Relaxed structures from a DFT study of a recoiling N atom in Si2N2O; sinoite structure, axes c < b < a, bonded to 3 Si, 200-atom cell at 0 K, towards that neighbour, 3° from pointing at a bonded neighbour, 167° from the c axis, on a line that passes 0.1 Å from the Si atom 1.7 Å ahead

They can include metastable forms, forms that only their symmetry keeps from distorting, and reference structures, such as a clean host or a free molecule. Many lattices were held, and may come from another functional. Learned potentials proposed many of the starting structures, and made any amorphous part.

A supercell after a recoil (80 N, 40 O and 80 Si atoms), relaxed in r2SCAN:
200
Lattice="8.8825 -5.4931 9.7056 -13.3237 2.7465 4.8528 0 -10.9861 -9.7056" pbc="T T T"
O -0.153 -9.8 -7.705
Si -1.706 -10.167 -7.414
N -2.073 -10.322 -5.741
N 1.632 -10.323 -5.705
N -2.551 -7.564 -5.715
O -0.046 -6.647 -5.281
O -4.533 -9.359 -4.997
Si -1.604 -6.312 -4.99
Si 1.396 -11.849 -4.937
Si -2.938 -9.059 -4.931
Si -6.132 -9.062 -4.817
N -2.036 -11.657 -3.298
N 1.894 -11.719 -3.292
N 2.513 -8.981 -3.345
N -11.537 -8.928 -3.298
N -2.442 -8.916 -3.29
N -10.98 -6.175 -3.301
N -1.843 -6.157 -3.296
N -6.84 -6.125 -3.272
N -6.535 -8.761 -3.162
O -4.293 -7.029 -3.013
O 0.014 -9.871 -2.879
O 4.439 -12.544 -2.824
O -9.035 -9.709 -2.677
O 0.029 -4.256 -2.748
Si -1.546 -10.18 -2.56
Si 1.566 -10.204 -2.554
Si -11.928 -7.414 -2.559
Si -2.77 -7.401 -2.563
Si -1.542 -4.631 -2.551
Si 2.876 -12.925 -2.538
Si -5.803 -7.315 -2.549
Si -7.357 -4.675 -2.522
Si -7.774 -9.044 -1.935
O -9.282 -6.629 -1.066
N 2.517 -13.071 -0.852
N 6.336 -13.061 -0.894
N -1.804 -10.302 -0.868
N 1.886 -10.335 -0.87
N -8.21 -7.577 -0.889
N -2.502 -7.569 -0.873
N 2.479 -7.594 -0.901
N -6.969 -4.886 -0.856
N -10.926 -4.804 -0.879
N -1.957 -4.806 -0.886
N 2.008 -4.829 -0.867
N -2.551 -2.06 -0.906
N -6.992 -10.104 -0.811
N -5.766 -7.518 -0.81
O 4.392 -14.952 -0.409
O -0.01 -12.265 -0.372
O 4.391 -9.475 -0.405
O -0.002 -6.631 -0.411
O -4.479 -3.931 -0.402
O -0.055 -1.173 -0.427
O -4.298 -9.679 -0.309
Si -7.027 -6.498 -0.198
Si -10.671 -6.36 -0.205
Si 5.95 -14.569 -0.148
Si 1.546 -11.857 -0.11
Si -1.563 -11.841 -0.126
Si -5.783 -9.1 -0.064
Si -2.781 -9.106 -0.118
Si 2.832 -9.1 -0.126
Si -1.573 -6.31 -0.126
Si 1.576 -6.333 -0.134
Si -6.051 -3.606 -0.126
Si -2.91 -3.576 -0.148
Si -11.815 -3.55 -0.126
Si -1.623 -0.825 -0.149
N 6.253 -14.42 1.541
N -1.946 -11.677 1.549
N -6.95 -11.639 1.483
N -6.96 -6.25 1.509
N -1.927 -6.173 1.549
N -6.417 -3.476 1.543
N -2.549 -3.439 1.532
N -2.018 -0.695 1.526
N 2.504 -14.469 1.607
N 1.895 -11.706 1.569
N 6.907 -11.693 1.551
N -6.268 -8.941 1.585
N -2.469 -8.912 1.558
N 2.482 -8.944 1.553
N 1.897 -6.186 1.553
N -11.433 -3.441 1.552
N 2.457 -3.417 1.586
N -10.795 -0.682 1.562
N -7.026 -0.713 1.593
O -4.465 -12.58 2.04
O 4.391 -7.069 2.048
O -8.919 -4.37 1.999
O -4.516 -1.604 1.996
O 4.38 -12.532 2.12
O -0.007 -9.833 2.074
O -4.426 -7.038 2.074
O -0.028 -4.298 2.073
Si -7.356 -4.732 2.249
Si -2.893 -12.909 2.299
Si 5.949 -12.907 2.316
Si -1.575 -10.172 2.32
Si 1.559 -10.187 2.319
Si -7.306 -10.144 2.27
Si -5.984 -7.423 2.332
Si -2.859 -7.407 2.307
Si 2.827 -7.427 2.313
Si -10.484 -4.701 2.267
Si -1.598 -4.654 2.304
Si 1.534 -4.674 2.318
Si -6.074 -1.962 2.301
Si -11.732 -1.913 2.323
Si -2.952 -1.936 2.278
Si 2.821 -12.94 2.353
Si -7.32 0.786 2.411
N 6.333 -7.537 3.95
N -7.011 -4.871 3.932
N -2.521 -13.072 3.972
N 2.412 -13.093 4.017
N -1.963 -10.319 3.985
N 1.92 -10.324 3.995
N 6.896 -10.298 3.963
N -6.394 -7.579 3.989
N -2.525 -7.562 3.985
N 2.459 -7.569 3.988
N -1.966 -4.806 3.978
N 1.913 -4.826 3.991
N -6.401 -2.128 3.969
N -2.641 -2.076 3.966
N 2.342 -2.067 3.999
N -10.833 0.661 4.005
N -6.938 0.613 4.114
O 4.385 -3.758 4.431
O -4.467 -9.433 4.472
O 4.407 -9.378 4.517
O -0.036 -6.66 4.481
O -4.493 -4.021 4.456
O -0.159 -1.258 4.536
O -0.035 -12.134 4.641
Si -6.038 -9.099 4.73
Si -2.897 -9.075 4.734
Si 5.986 -9.047 4.722
Si -7.37 -6.364 4.715
Si -1.603 -6.317 4.737
Si 1.533 -6.329 4.749
Si -6.059 -3.655 4.689
Si -2.946 -3.599 4.725
Si 2.806 -3.558 4.739
O -8.834 -1.182 4.731
Si -1.715 -0.844 4.73
Si -11.811 1.899 4.718
Si -1.628 -11.826 4.763
Si 1.555 -11.817 4.79
Si 2.829 -9.072 4.759
Si -10.425 -0.835 4.787
Si -7.223 -0.921 4.917
N 6.866 -6.131 6.338
N -2.532 -8.912 6.406
N 2.432 -8.909 6.427
N 6.386 -8.907 6.387
N -7.015 -6.202 6.39
N -1.977 -6.16 6.409
N 1.878 -6.175 6.428
N -6.424 -3.476 6.359
N 2.49 -3.451 6.426
N -2.59 -3.418 6.403
O -4.542 -1.543 6.834
O -0.05 -9.881 6.896
O -4.487 -7.067 6.896
O 4.392 -7.1 6.888
O -0.051 -4.292 6.925
Si -6.143 -1.868 6.971
Si -6.057 -7.422 7.142
Si 5.976 -7.394 7.12
Si -7.365 -4.682 7.132
Si -1.632 -10.182 7.162
Si -2.913 -7.403 7.155
Si 2.819 -7.411 7.176
Si 1.518 -4.662 7.181
Si -1.628 -4.64 7.158
Si -2.978 -1.9 7.154
Si -10.609 0.85 7.195
N -6.511 -1.975 8.685
N -2.561 -7.534 8.837
N -2.002 -4.795 8.833
N 6.904 -4.804 8.799
N -2.569 -2.037 8.825
N 2.452 -7.575 8.852
N 1.878 -4.819 8.861
O -0.049 -6.667 9.305
O -4.519 -3.807 9.3
Si -6.104 -3.486 9.501
Si -7.359 -0.7 9.501
Si -1.611 -6.305 9.58
Si 1.513 -6.332 9.61
Si -2.936 -3.553 9.581
Si 2.838 -3.606 9.617
N -2.529 -3.441 11.255
O 0.002 -4.299 11.871
Si -1.577 -4.661 12.032
Si -6.05 -1.899 11.97
